Computed values

monoclinic PdFe2S4 (space group No. 14) | r²SCAN+rVV10 | density: 4.31 g/cc | energy above the lowest-energy combination of other phases: 92 meV/atom | cohesive energy E_c: 4.24 eV/atom
trigonal PdSi6 (space group No. 156) | r2SCAN | density: 3.40 g/cc | energy above the lowest-energy combination of other phases: 37 meV/atom | cohesive energy E_c: 4.70 eV/atom | total density of states (TDOS) at E_F: 0.13 per eV per atom
rhombohedral W7Si3 (space group No. 166) | r2SCAN | density: 15.39 g/cc | energy above the lowest-energy combination of other phases: 343 meV/atom | cohesive energy E_c: 6.78 eV/atom | total density of states (TDOS) at E_F: 0.59 per eV per atom
Nb2Tc (space group I4/mmm) | r2SCAN | density: 9.41 g/cc | energy above the lowest-energy combination of other phases: -11 meV/atom | cohesive energy E_c: 6.69 eV/atom | total density of states (TDOS) at E_F: 0.41 per eV per atom
monoclinic MnVNbH (space group No. 12) | PBEsol | density: 7.56 g/cc | energy above the lowest-energy combination of other phases: 138 meV/atom | total density of states (TDOS) at E_F: 0.87 per eV per atom
orthorhombic NbInF8 (space group No. 65) | r²SCAN+rVV10 | density: 4.61 g/cc | energy above the lowest-energy combination of other phases: 88 meV/atom | cohesive energy E_c: 4.72 eV/atom
tetragonal tetrapalladium sulfide (space group No. 114) | r2SCAN | density: 10.20 g/cc | energy above the lowest-energy combination of other phases: -2 meV/atom | cohesive energy E_c: 4.09 eV/atom | total density of states (TDOS) at E_F: 0.49 per eV per atom [experiment: density = 10.27 g/cm³ (single crystal, 298 K)]
monoclinic Nb2ScN3 (space group No. 12), spin polarization neglected | r2SCAN | density: 6.42 g/cc | cohesive energy E_c: 6.72 eV/atom | total density of states (TDOS) at E_F: 0.278 per eV per atom
r-boron monosulfide | r²SCAN+rVV10 | density: 2.59 g/cc | cohesive energy E_c: 5.18 eV/atom
orthorhombic rhodium(III) oxide (space group No. 61), spin polarization neglected | r²SCAN+U | density: 8.13 g/cc [experiment: Rh2O3 (III, orthorhombic, Pbca): density = 8.19 g/cm³ (X-ray density, metastable at room temperature, X-ray diffraction)]
tetragonal Mo3Ta3C (space group No. 123) | r2SCAN | density: 13.12 g/cc | energy above the lowest-energy combination of other phases: 120 meV/atom | cohesive energy E_c: 7.17 eV/atom | total density of states (TDOS) at E_F: 0.38 per eV per atom
triclinic TiLa3O6 (space group No. 1) | r²SCAN+U | density: 6.45 g/cc | energy above the lowest-energy combination of other phases: 54 meV/atom